First-principles data

Task: estimate the PBEsol result for N substituting for O in BaSrTiZrO6 in F-43m (8.33% N).
Answer: total magnetization of the cell 0.999 μB

Task: estimate the LDA result for neutral V(Se) in TiSnS3Se in P3m1, trigonal (24-atom supercell) (remark: doubtful: the moment doesn't fit the electron count, so bands are partly filled on this k-mesh).
Answer: total magnetization of the cell 1.725 μB and largest local spin magnetic moment μ_spin 0.570 μB

Q: What does PBE+rVV10L give for Pb(Ga) (site 3 of 4) in Ga2AlP3 in P3m1, trigonal (1 out of 12) (remark: doubtful)?
A: The total magnetization of the cell is 0.250 μB and the largest local spin magnetic moment μ_spin is 0.032 μB.

Q: What does PBEsol+U give for N(O) (site 1 of 8) in ordered Hf0.25Zr0.25Ti0.5O2 in Pm, monoclinic (dopant: N, 6.25%)?
A: The total magnetization of the cell is 1 μB and the largest local spin magnetic moment μ_spin is 0.748 μB.

Q: What does PBE give for neutral V(N) (next to 1 Al and 3 Ga) in GaAl2N3 in P63mc, hexagonal (48-atom supercell) (remark: doubtful)?
A: The total magnetization of the cell is 0.125 μB and the largest local spin magnetic moment μ_spin is 0.006 μB.

Q: What does LDA give for Co(Cu) in Cu3Sn in P63/mmc, hexagonal (dopant: Co, 16.7%) (remark: doubtful)?
A: The total magnetization of the cell is 0.005 μB and the largest local spin magnetic moment μ_spin is 0.005 μB.

Q: What does PBEsol give for Sn(Bi) in a sheet of MnBi2Te4 (dopant: Sn, 25%)?
A: The total magnetization of the cell is 9 μB and the largest local spin magnetic moment μ_spin is 3.970 μB.

Task: estimate the PBEsol result for Sb(Sn) in ordered Sn0.5Si0.5O2 in C2221, orthorhombic (1 out of 4).
Answer: total magnetization of the cell 1 μB and largest local spin magnetic moment μ_spin 0.193 μB

Q: What does LDA give for neutral V(Sb) in PbSb2O3S3 in Cm, monoclinic (27-atom supercell)?
A: The total magnetization of the cell is 1 μB and the largest local spin magnetic moment μ_spin is 0.248 μB.

Task: estimate the PBEsol result for Ba substituting for K in KNO3 in R3m (1 in 7).
Answer: total magnetization of the cell 0.967 μB and largest local spin magnetic moment μ_spin 0.097 μB

Q: What does PBEsol give for In substituting for Mg (site 2 of 2) in Mg2Zn3S5 in R3m (1 in 8) (remark: doubtful: the moment doesn't fit the electron count, so bands are partly filled on this k-mesh)?
A: The total magnetization of the cell is 0.714 μB and the largest local spin magnetic moment μ_spin is 0.112 μB.

Q: What does vdW-DF-cx give for a neutral Mo-on-Se antisite (next to 3 W) in WMoSe4 in P-6m2 (24-atom cell)?
A: The total magnetization of the cell is 2 μB and the largest local spin magnetic moment μ_spin is 1.556 μB.

Task: estimate the HSE06 result for Cd substituting for Ga (site 2 of 2) in In2Ga2SSe3 in P3m1 (1 in 8) (remark: doubtful).
Answer: total magnetization of the cell 0.500 μB and largest local spin magnetic moment μ_spin 0.043 μB

Task: estimate the PBEsol result for P substituting for O (site 1 of 2) in In3GaO6 in R3 (8.33% P).
Answer: total magnetization of the cell 0.982 μB and largest local spin magnetic moment μ_spin 0.332 μB

Q: What does PBEsol give for a neutral Cd vacancy in wurtzite CdSe in P63mc (36-atom cell) (remark: doubtful)?
A: The total magnetization of the cell is 0.489 μB and the largest local spin magnetic moment μ_spin is 0.055 μB.

Q: What does PBE give for a neutral O vacancy (3-fold site) in KCuNb2O6 in R32 (40-atom cell) (remark: doubtful: the moment doesn't fit the electron count, so bands are partly filled on this k-mesh)?
A: The total magnetization of the cell is 0.510 μB and the largest local spin magnetic moment μ_spin is 0.045 μB.

Task: estimate the PBEsol result for neutral V(Ta) in TaNbO5 in Pmc21, orthorhombic (28-atom supercell).
Answer: total magnetization of the cell 5 μB

Q: What does revPBE give for C(N) (next to 1 Ge and 2 Si) in ordered Ge1.5Si1.5N4 in P-6, hexagonal (1 out of 24)?
A: The total magnetization of the cell is 1 μB and the largest local spin magnetic moment μ_spin is 0.732 μB.

Task: estimate the PBE result for neutral V(Ga) in AlGaO3 in R3c, rhombohedral (40-atom supercell).
Answer: total magnetization of the cell 3 μB and largest local spin magnetic moment μ_spin 0.423 μB

Task: estimate the PBE result for In(Fe) in CaMgFeH6 in F-43m, cubic (1 out of 4) (remark: doubtful).
Answer: total magnetization of the cell 0.416 μB and largest local spin magnetic moment μ_spin 0.102 μB

Task: estimate the revPBE+D3 result for Au(Zn) in Mg2ZnS3 in Immm, orthorhombic (1 out of 5) (remark: doubtful).
Answer: total magnetization of the cell 0.000 μB and largest local spin magnetic moment μ_spin 0.000 μB

Q: What does LDA give for neutral V(N) (next to 3 Ge) in ordered Ge2.5Si0.5N4 in I-4, tetragonal (28-atom supercell)?
A: The total magnetization of the cell is 0.999 μB and the largest local spin magnetic moment μ_spin is 0.400 μB.

Q: What does PBE give for neutral V(N) (site 3 of 8) in ordered Sn1.5Ge0.5SiN4 in Pm, monoclinic (28-atom supercell) (remark: doubtful: the moment doesn't fit the electron count, so bands are partly filled on this k-mesh)?
A: The total magnetization of the cell is 0.838 μB and the largest local spin magnetic moment μ_spin is 0.153 μB.

Task: estimate the LDA result for neutral N(Br) in ZnN4H8Br2 in C2/m, monoclinic (30-atom supercell).
Answer: total magnetization of the cell 2 μB and largest local spin magnetic moment μ_spin 1.945 μB

Q: What does r2SCAN give for Sn substituting for In in LiTl2InF6 in Fm-3m (1 in 4)?
A: The total magnetization of the cell is 1 μB and the largest local spin magnetic moment μ_spin is 0.182 μB.

Q: What does mBJ give for Ga substituting for Zn (site 2 of 4) in Mg2Zn4S3Se3 in P3m1 (1 in 12)?
A: The total magnetization of the cell is 1 μB and the largest local spin magnetic moment μ_spin is 0.345 μB.

Task: estimate the PBEsol result for neutral Ga(i) in Sr6GaN5 in P63/mcm, hexagonal (24-atom supercell) (remark: doubtful).
Answer: total magnetization of the cell 0.498 μB and largest local spin magnetic moment μ_spin 0.057 μB

Task: estimate the PBEsol result for In(Cd) in CdPtF6 in R-3, rhombohedral (1 out of 4) (remark: doubtful).
Answer: total magnetization of the cell 0.411 μB and largest local spin magnetic moment μ_spin 0.062 μB

Task: estimate the PBE0 result for neutral V(Ge) (site 4 of 4) in ordered Ge0.8Si0.2 in C2/m, monoclinic (30-atom supercell) (remark: doubtful).
Answer: total magnetization of the cell 0.500 μB and largest local spin magnetic moment μ_spin 0.140 μB

Q: What does HSE06 give for neutral Si(i) in ordered Si0.5Ge0.375Sn0.125 in Pm, monoclinic (+0.75% biaxial strain in the (100) plane of the ordered structure, 32-atom supercell) (remark: doubtful)?
A: The total magnetization of the cell is 0.251 μB and the largest local spin magnetic moment μ_spin is 0.040 μB.

Q: What does PBEsol give for C(N) (site 3 of 4) in Ge3N4 in P31c, trigonal (1 out of 16)?
A: The total magnetization of the cell is 1 μB and the largest local spin magnetic moment μ_spin is 0.420 μB.

Task: estimate the PBE result for O(F) (site 5 of 5) in NaCoZr2F11 in C2/m, monoclinic (dopant: O, 9.09%).
Answer: total magnetization of the cell 4 μB and largest local spin magnetic moment μ_spin 3.044 μB